First-principles data

Within r2SCAN meta-GGA, Zr<sub>3</sub>Ni in contact with a-HfO<sub>2</sub> (remark: a learned potential made the glass; this method failed a lab check: effective work function on HfO₂) is found to have an effective work function of 3.497 eV.
lanthanum on a 3C-SiC(100) substrate was studied in r2SCAN with HSE06 band edges (remark: this method failed its lab check), where its electron barrier equals 0.56 eV and its hole barrier equals 1.67 eV.
Within r2SCAN+rVV10, the PZT 50/50 (110) [I4mm] [perovskite (100)]/potassium magnesium fluoride (100) [Pm-3m] interface is found to have a work of separation of 1.49 J/m² and a shortest distance across of 2.17 Å.
Within r2SCAN with HSE06 band edges, nickel monoaluminide on a CdZnTe<sub>2</sub>(001) substrate (remark: this method failed a lab check: a barrier's change between two contacts on one III–V crystal; this method failed a lab check: a barrier's change between two nitrides or other such compounds on Si or Ge) is found to have an electron barrier of 0.68 eV and a hole barrier of 0.79 eV.
Within r2SCAN+rVV10 with HSE06 band edges, thallium(0001) on magnesium tungstate (−111) (wolframite structure) is found to have an electron barrier of 0.46 eV.
PtSn on a SiGe(100) substrate was studied in r2SCAN meta-GGA, where its interface energy equals 0.49 J/m².
cobalt aluminide on a cadmium selenide (0001) substrate was studied in r2SCAN meta-GGA, where its interface energy equals 0.76 J/m².
N in place of Si at the interface of CoSi2(110) on Si(110) (1.59×10¹⁴ per cm²) was studied in HSE06 hybrid DFT (remark: another sort of site lies lower; the contact is strongly strained; a lone dopant may differ; an idealized interface; the same calculation in r2SCAN failed its lab check), where its energy relative to the main interface site (in place of Si, in the interior of Si) equals 1.03 eV, its energy relative to the main interface site (in place of Si, in the first atomic layer of Si) equals 0.00 eV and its energy relative to the main interface site (as an interstitial, in the interface) equals -1.31 eV.
Within r2SCAN with HSE06 band edges, Hf3Ta on amorphous SiO2 (remark: a learned potential made the glass; doubtful) is found to have a hole barrier of 5.528 eV.
Within r2SCAN meta-GGA, Ni5Ga3 on O-terminated diamond(111) is found to have an interface energy of -2.49 J/m².
Within r2SCAN+rVV10, the scandium trialuminide (110) [Pm-3m]/cadmium telluride (110) [F-43m] interface (remark: this method failed a lab check: work of separation) is found to have a work of separation of 1.11 J/m².
Within r2SCAN+rVV10, the MgB<sub>9</sub>N(0001) [R-3m]/lanthanum aluminate (0001) [R-3c] interface is found to have a work of separation of 1.54 J/m², a shortest distance across of 1.40 Å and an interface dipole of 0.61 eV.
Within r2SCAN+rVV10 with HSE06 band edges, P3121 BaZnO2(0001) on R-3m Ba3Nb2O8(0001) is found to have a valence offset (film less substrate) of 2.05 eV and a conduction offset (film less substrate) of -0.16 eV.
Within r2SCAN+rVV10, the HoTl(110) [Pm-3m]/lanthanum hafnate (110) [Fd-3m] interface (remark: this method failed a lab check: work of separation) is found to have a work of separation of 1.31 J/m².
crystalline Ti<sub>3</sub>HfC<sub>4</sub> in contact with a-ZrO<sub>2</sub>, with 4.5 interfacial O atoms per nm² was studied in r2SCAN with HSE06 band edges (remark: a learned potential made the glass; doubtful), where its hole barrier equals 4.438 eV.
a cadmium sulfide (110) [F-43m]/InGaP<sub>2</sub>(112) [P-4m2] [zincblende (110)] heterostructure, lattice match 2 was studied in HSE06 hybrid DFT (remark: not checked against measurements), where its valence offset (film less substrate) equals -1.01 eV and its conduction offset (film less substrate) equals -0.69 eV.